Calculated properties

formula  space group  case  method  work function Φ [eV]
LaAlSi2  P-3m1  (10-11) surface  r²SCAN  3.63
ZnCuTe2(102) surface  I-42d  -  r²SCAN+rVV10  5.47